First-principles data

- zinc-blende ZnSe (F-43m): SCAN frequency of the q = 0 transverse optical mode 207 cm⁻¹ [lab value: zone-centre TO phonon 6 THz (zincblende)]
- MgCr2O4 (Cmcm): LAK formation energy per atom -2.60 eV per atom [lab value: MgCr2O4 (Fd-3m): formation enthalpy -418.54 kcal/mol (298 K)]
- alpha-CsCl (Pm-3m): rVV10 bulk modulus B_0 22 GPa [lab value: bulk modulus 18.27 GPa (CsCl structure, 298 K, from single-crystal elastic constants)]
- skutterudite cobalt triarsenide (Im3̄, #204): optB88-vdW formation energy per atom -0.28 eV per atom